rutile TiO$_2$, clean (110) surface, ordered monolayer of the carboxylic acid C8H8O2 (R-COOH → RCOO* + H*, R = benzyl, H* on a surface anion) by BEEF-vdW on rev-vdW-DF2 geometries (remark: not checked against measurements; sensitive to the slab's thickness; a small difference, which magnifies errors; at one density or more, not every molecule is bonded to the surface; at one density or more, protons moved, so the layer isn't quite the equation's product) => ΔE per added molecule (3.49 → 5.23 molecules/nm², ΔE < 0 favorable) 0.2 eV
amorphous InGaZnO_x (In/Ga/Zn molar ratio 1/4/1), O atom (neighbours Ga at 1.81 Å (which has 4 O), Zn at 1.88 Å (4 O), Zn at 2.05 Å (4 O); 2.63 Å from the defect) at an O vacancy (charge +2; the missing O was bonded to 2 In and 1 Ga; nearest metals In at 2.3 Å, Ga at 2.7 Å, In at 2.8 Å, Ga at 3.1 Å and Ga at 3.3 Å) by LAK on r2SCAN geometries (remark: such values missed their lab check; a learned potential made the glass) => ¹⁷O quadrupole coupling constant (C_Q) -4.88 MHz, electric field gradient asymmetry parameter 0.70
wurtzite AlN, Au incorporated on the Al sublattice (Au$_{Al}$), charge +1, spin 3/2, about C3v symmetry, nucleus: Au with 4 N at 2.11 to 2.12 Å, part of the defect and with the most spin by r2SCAN on HSE06 geometries => Voronoi spin population of the atom 0.808 electrons
α-AlF$_3$(01$\bar{1}$2) at its sixfold-coordinated site, reaction Al* + 3 F* + HI(g) → Al vacancy + AlF2I(g) + HF(g) at a top Al atom (originally bonded to 6 F), periodic surface cell, 1.92 nm² in area by RPBE//r2SCAN+rVV10 (remark: r2SCAN+rVV10 missed its lab check on which materials etch) => overall reaction energy per removed atom 3.59 eV